We ran G0W0@r²SCAN (with r²SCAN's spin-orbit coupling added) on Ge3As2P [C2/m] and found that its minimum vertical band gap from one-shot GW with spin-orbit coupling is 1.55 eV and its theoretical Eg,dir − Eg (G0W0+SOC) is 0.08 eV.
When ZnHf2B2 [P-6m2] is calculated with r2SCAN, the cell volume per atom is 13.8 Å³ per atom.
We ran HSE06 on ZnCd3Te4 [R3m] and found that its theoretical bandgap energy is 1.57 eV.
We ran r2SCAN on the (10-11) surface of Er2CoGa3 [P63/mmc] and found that its surface energy per unit area is 1.29 J/m^2.